monoclinic lutetium nickelate in P2_1/c by r²SCAN+U → bulk modulus 201 GPa
orthorhombic Ni2InP in Pmmn, (101) facet, without spin polarization by PBEsol → surface energy per unit area 1.27 J/m²
Si4BC4P in R3m, start: HSE06 by G0W0 from HSE06 → min. Eg^dir (G0W0+SOC, HSE06 start) 3.71 eV, difference between the lowest direct and fundamental band gaps (E_dir − Eg) from G₀W₀ on top of HSE06, including SOC 1.59 eV
Sc2Ti3Sn3 in P63/mcm by r2SCAN → V/N 20.8 Å³ per atom